Simulation summary

Compound & Symmetry & Method & E_coh (DMC) [eV per atom] & measured \\
\hline
B3 Na1 S5 & No. 1 & diffusion Monte Carlo on cohesion (with LDA's fixed nodes) & 4.46 & - \\
Al8 K1 Na7 O32 Si8 & No. 1 & diffusion Monte Carlo on cohesion (with LDA's fixed nodes) & 5.97 & - \\
Ruddlesden–Popper antiperovskite Li7O2Br3 & - & diffusion Monte Carlo on cohesion (with LDA's fixed nodes) & 3.65 & - \\
C6H3O4N2Cl & C2/c & diffusion Monte Carlo on cohesion (with LDA's fixed nodes) & 4.66 & - \\
Ba8P5H & I-4 & diffusion Monte Carlo on cohesion (with LDA's fixed nodes) & 3.61 & - \\
orthorhombic Ca3AsN & - & diffusion Monte Carlo on cohesion (with LDA's fixed nodes) & 3.84 & - \\
Al1 K3 Sb2 & No. 72 & diffusion Monte Carlo on cohesion (with LDA's fixed nodes) & 2.48 & - \\
Rb2K2OBr2 & I4/mmm & diffusion Monte Carlo on cohesion (with LDA's fixed nodes) & 2.96 & - \\
SrSeO4 & I41/a & diffusion Monte Carlo on cohesion (with LDA's fixed nodes) & 4.42 & - \\
Mg1 Sb2 Se4 & No. 36 & diffusion Monte Carlo on cohesion (with LDA's fixed nodes) & 3.028 & - \\
Ca2 H1 P1 & No. 166 & diffusion Monte Carlo on cohesion (with LDA's fixed nodes) & 3.22 & - \\
coesite (SiO2) & - & diffusion Monte Carlo on cohesion (with LDA's fixed nodes) & 6.50 & cohesive energy 1853.9 kJ/mol (coesite, 298 K, enthalpy of atomisation from thermochemical data) \\
YTeBr & Pmmn & diffusion Monte Carlo on cohesion (with LDA's fixed nodes) & 4.63 & - \\
Cl1 I1 Sr1 & No. 62 & diffusion Monte Carlo on cohesion (with LDA's fixed nodes) & 3.86 & - \\
F1 N1 Zr1 & No. 14 & diffusion Monte Carlo on cohesion (with LDA's fixed nodes) & 6.70 & - \\
Ca4 K2 O21 Si8 & No. 2 & diffusion Monte Carlo on cohesion (with LDA's fixed nodes) & 6.16 & - \\
Ca2 N2 Zn1 & No. 139 & diffusion Monte Carlo on cohesion (with LDA's fixed nodes) & 3.52 & - \\
γ-LiIO3 & - & diffusion Monte Carlo on cohesion (with LDA's fixed nodes) & 3.16 & - \\
B1 N2 Na3 & No. 14 & diffusion Monte Carlo on cohesion (with LDA's fixed nodes) & 3.80 & - \\
tetragonal Na3PS4 & No. 114 & diffusion Monte Carlo on cohesion (with LDA's fixed nodes) & 3.36 & - \\
H11 N2 O8 P1 S1 & No. 7 & diffusion Monte Carlo on cohesion (with LDA's fixed nodes) & 3.95 & - \\
Ca1 O6 Sr2 Te1 & No. 14 & diffusion Monte Carlo on cohesion (with LDA's fixed nodes) & 4.92 & - \\
scheelite CaWO4 & - & diffusion Monte Carlo on cohesion (with LDA's fixed nodes) & 6.26 & - \\
I3 Na1 O8 & No. 81 & diffusion Monte Carlo on cohesion (with LDA's fixed nodes) & 2.66 & - \\
double perovskite Sr2ScTaO6 & No. 14 & diffusion Monte Carlo on cohesion (with LDA's fixed nodes) & 6.68 & - \\
hilgardite-1A (Ca2B5O9Cl·H2O) & P1 & diffusion Monte Carlo on cohesion (with LDA's fixed nodes) & 6.00 & - \\
Ba6ZrS8 & Fm-3m & diffusion Monte Carlo on cohesion (with LDA's fixed nodes) & 4.94 & - \\
Ca10 F2 O24 S3 Si3 & No. 174 & diffusion Monte Carlo on cohesion (with LDA's fixed nodes) & 5.59 & - \\
Al3 Cs2 F12 Na1 & No. 166 & diffusion Monte Carlo on cohesion (with LDA's fixed nodes) & 5.04 & - \\
Ca1 F8 Sb2 & No. 5 & diffusion Monte Carlo on cohesion (with LDA's fixed nodes) & 4.19 & - \\
B3 Ba4 N6 Na1 & No. 229 & diffusion Monte Carlo on cohesion (with LDA's fixed nodes) & 5.10 & - \\
thortveitite (Sc2Si2O7) & C2/m & diffusion Monte Carlo on cohesion (with LDA's fixed nodes) & 6.86 & - \\